{"formula": "vapor-phase conversion of RhCl(PF3) into RhH(SH)Cl(PF3) via H2S oxidative addition", "xc": "ωB97X-D3(BJ)", "TS entropy at 298 K and 1 bar relative to the separated reactants, singlet path [J/(mol K)]": -159.8, "zero-point vibrational energy contribution to the TS enthalpy relative to the separated reactants, singlet path [kJ/mol]": 4.4}
{"formula": "gas-phase ligand exchange Rh(EtCp)(cod) + Al(CH3)3 → Rh(CH3)(cod) + Al(EtCp)(CH3)2", "case": "cod: 1,5-cyclooctadiene", "xc": "ωB97X-D3(BJ)", "relative entropy ΔS of the singlet TS in step 1 of 2 at 298 K and 1 bar (separated reactants as zero) [J/(mol K)]": -203.8, "ΔE_ZPE (separated reactants → transition state of singlet step 1 of 2) [kJ/mol]": 5.6}